Q: What does PBEsol give for the (11-20) surface of Zn2SeS (P3m1) (9.7 Å film)?
A: The E_vac − E_VBM is 5.85 eV.

Q: What does r2SCAN give for a sheet of ordered MoSe0.5Te1.5 (remark: doubtful)?
A: The work function φ is 4.53 eV.

Q: What does PBEsol give for pyrite-type copper disulfide(001) surface (11.4 Å film)?
A: The DOS within ~0.2 eV of E_F is 0.447 states/eV per atom.

Q: What does PET-MAD-S 1.6 (machine-learned potential) give for Ta2HfSi6 (C222, No. 21) (remark: without LO-TO splitting)?
A: The highest-frequency Γ mode without LO–TO splitting is 382 1/cm.

Task: estimate the PET-OMAD-S (machine-learned potential) result for a neutral Ag vacancy in Ag (Fm-3m) (27-atom cell, from the pure elements).
Answer: formation energy 1.00 eV
Measurements on Ag (Fm-3m) find a vacancy formation energy of 1.13 eV (best value from quenching and positron annihilation).

Task: estimate the LAK result for TaNbAsP (Imm2) (remark: doubtful: it includes the strain energy of another functional's geometry).
Answer: ΔE_f -0.75 eV per atom

Q: What does rev-vdW-DF2 give for a sheet of boron phosphide (BP) (P63/mmc, No. 194) (1 layer)?
A: The electron affinity is 4.32 eV.

Task: estimate the HSE06 result for a sheet of BiSbSe2Te (R3m, No. 160) (2 layers) (remark: doubtful).
Answer: E_vac − E_VBM 5.79 eV

Task: estimate the PBEsol result for Th2S3-type titanium(III) oxide(100) surface (7.8 Å film).
Answer: average nearest-neighbor distance 1.981 angstrom, extent of the slab's atomic coordinates along the surface normal 7.511 angstrom and shortest interatomic distance 1.842 angstrom

Q: What does PBEsol give for ScNaNCl (R3m, No. 160)?
A: The lattice parameter along the a axis is 3.378 angstrom and the lattice parameter c is 19.12 angstrom.

Q: What does PBE give for TiTaSi4 (F222)?
A: The DOS within ~0.2 eV of E_F is 0.253 states/eV per atom.

Task: estimate the r2SCAN result for AlGaO3(010) surface (Cc, No. 9) (11.2 Å film).
Answer: surface energy 1.19 J/m²